First-principles data

1. MgAg2Zn in Fm-3m, (111) surface, ending in half a plane of Ag over Mg: r2SCAN workfunction 3.81 eV
2. Ga₃OsTb(100) in No. 221, outermost layer Tb₂OsGa, subsurface 4 Ga: r2SCAN workfunction 3.43 eV
3. InCo₃N(100) in No. 221, outermost layer Co₂N, subsurface CoIn: r2SCAN workfunction 4.33 eV
4. rock-salt neodymium monobismuthide(111), outermost layer a half-occupied layer of Nd, subsurface Bi: r²SCAN+rVV10 workfunction 2.22 eV